DFT results

Ge2MoCrTe6, sheet, +1% biaxial strain in its plane by PET-OMat-S (machine-learned potential) → energy relative to the unstrained cell 1.544 meV/atom, mean in-plane stress, positive in tension 0.576 N/m
TlI, ultrathin sheet, both in-plane lattice constants changed by +4.5% by SCAN → energy relative to the unstrained cell 20.54 meV/atom, mean in-plane stress, positive in tension 1.022 N/m
monoclinic Ge<sub>9</sub>SnSi<sub>2</sub> in Cm, monoclinic, +1.5% uniaxial deformation along [010] by optB88-vdW → energy relative to the unstrained cell 1.838 meV/atom, uniaxial stress, positive in tension 1.579 GPa
orthorhombic AuSn<sub>8</sub>Sb in C222, orthorhombic, (001) biaxial strain, ε = -1.5% by PET-OMAD-S (machine-learned potential) → energy relative to the unstrained cell 2.101 meV/atom, mean in-plane stress, positive in tension -0.849 GPa
monoclinic Zn<sub>2</sub>GeSiN<sub>4</sub> in Pc, monoclinic, +1% uniaxial deformation along [001] by SevenNet-0 (machine-learned potential) → energy relative to the unstrained cell 0.790 meV/atom, uniaxial stress, positive in tension 2.328 GPa
trigonal Ga<sub>2</sub>NAs in P3m1, trigonal, (0001) biaxial strain, ε = -1.2% by MACE-MPA-0+D3(BJ) (machine-learned potential) → energy relative to the unstrained cell 1.881 meV/atom, mean in-plane stress, positive in tension -1.487 GPa
tetragonal ZnO in P4<sub>2</sub>/mnm, tetragonal, (001) biaxial strain, ε = -0.5% by PBE → energy relative to the unstrained cell 0.347 meV/atom, mean in-plane stress, positive in tension -0.662 GPa
K4CdP2 in R-3m, +3% uniaxial strain along [0001] by LDA → energy relative to the unstrained cell 3.783 meV/atom, uniaxial stress, positive in tension 1.251 GPa
vacancy-ordered double perovskite Cs<sub>2</sub>SnCl<sub>6</sub>, +2.4% uniaxial deformation along [001] by MACE-MPA-0 (machine-learned potential) → energy relative to the unstrained cell 0.944 meV/atom, uniaxial stress, positive in tension 0.336 GPa
SnSSe, ultrathin sheet, both in-plane lattice constants changed by +1% by PBEsol → energy relative to the unstrained cell 1.795 meV/atom, mean in-plane stress, positive in tension 0.827 N/m
trigonal Li<sub>2</sub>SrSiO<sub>4</sub> in P3<sub>1</sub>21, trigonal, under +3.38% shear between [11-20] and [1-100] by rigid-ion Morse (force field) → energy relative to the unstrained cell 1.831 meV/atom, shear stress 1.488 GPa
tetragonal Sn<sub>3</sub>Si<sub>7</sub> in I-4m2, tetragonal, -0.75% uniaxial deformation along [001] by PET-OMAD-S (machine-learned potential) → energy relative to the unstrained cell 0.306 meV/atom, uniaxial stress, positive in tension -0.512 GPa
Ti5C2N3 in R-3m, -3% biaxial strain in the (0001) plane by MACE-MPA-0 (machine-learned potential) → energy relative to the unstrained cell 34.82 meV/atom, mean in-plane stress, positive in tension -19.80 GPa
ZrO2 in P42/nmc, +2% biaxial strain in the (001) plane by PBE → energy relative to the unstrained cell 14.13 meV/atom, mean in-plane stress, positive in tension 9.858 GPa
tetragonal AgCuIn<sub>4</sub> in I422, tetragonal, (110) biaxial strain, ε = -3% by SevenNet-l3i5 (machine-learned potential) → energy relative to the unstrained cell 6.064 meV/atom, mean in-plane stress, positive in tension -1.589 GPa
rhombohedral ScGaN<sub>2</sub> in R-3m, rhombohedral, (0001) biaxial strain, ε = +1% by PET-OMat-S (machine-learned potential) → energy relative to the unstrained cell 3.041 meV/atom, mean in-plane stress, positive in tension 4.535 GPa